First-principles data

AlGa4NP4 (R3m), -1.5% biaxial strain in the (0001) plane by rMS-RPBEl → strain energy 5.355 meV per atom, average in-plane stress (tensile positive) -3.141 GPa
In2AlP3 (C2/m), +1.5% biaxial strain in the (001) plane by PET-OMAD-S (machine-learned potential) → strain energy 3.867 meV per atom, average in-plane stress (tensile positive) 2.040 GPa